{"compound": "NbSbP₂O₁₀", "space_group": "P4mm, no. 99", "method": "SevenNet-0 (machine-learned potential)", "formation enthalpy [eV per atom]": -2.09}
{"compound": "TiPtS4", "space_group": "P-3m1", "method": "LDA", "formation enthalpy [eV per atom]": -0.99}
{"compound": "Heusler ScPd₂Sn", "space_group": "Fm3̄m, no. 225", "method": "PET-OMAD-S (machine-learned potential)", "formation enthalpy [eV per atom]": -0.92}
{"compound": "pyrochlore Y₂Hf₂O₇", "space_group": "Fd3̄m, no. 227", "method": "SevenNet-l3i5 (machine-learned potential)", "formation enthalpy [eV per atom]": -3.56}
{"compound": "NbRu₂", "space_group": "Immm, no. 71", "method": "PET-OMat-S (machine-learned potential)", "formation enthalpy [eV per atom]": 0.02}
{"compound": "In₃Al₂NP₄", "space_group": "R3m, no. 160", "method": "LDA", "remark": "doubtful: it includes the strain energy of another functional's geometry", "formation enthalpy [eV per atom]": -0.33}
{"compound": "CdGaPSe", "space_group": "R3m, no. 160", "method": "r²SCAN", "formation enthalpy [eV per atom]": -0.55}
{"compound": "TaMo8", "space_group": "I4/mmm", "method": "r2SCAN+D3(BJ)-ATM", "formation enthalpy [eV per atom]": -0.06}
{"compound": "Y4Co4SiGe3", "space_group": "I4mm", "method": "r²SCAN", "formation enthalpy [eV per atom]": -0.65}
{"compound": "LaRuSi₃", "space_group": "I4mm, no. 107", "method": "r2SCAN+rVV10", "remark": "doubtful: it includes the strain energy of another functional's geometry", "formation enthalpy [eV per atom]": -0.74}
{"compound": "Na₃TaSSe₃", "space_group": "R3m, no. 160", "method": "LDA", "remark": "doubtful: it includes the strain energy of another functional's geometry", "formation enthalpy [eV per atom]": -0.90}
{"compound": "P₂Se₃", "space_group": "P3̄m1, no. 164", "method": "optB88-vdW", "formation enthalpy [eV per atom]": 0.02}
{"compound": "Hf₃RuIn₂", "space_group": "P4/mmm, no. 123", "method": "LDA", "formation enthalpy [eV per atom]": -0.38}
{"compound": "Ca₂Sb", "space_group": "P4/nmm, no. 129", "method": "optB88-vdW", "formation enthalpy [eV per atom]": -0.87}
{"compound": "P2Se5", "space_group": "Fdd2", "method": "optB88-vdW", "remark": "doubtful: it includes the strain energy of another functional's geometry", "formation enthalpy [eV per atom]": 0.06}
{"compound": "Ba2CaNbO6", "space_group": "C2/m", "method": "PBEsol", "formation enthalpy [eV per atom]": -2.81}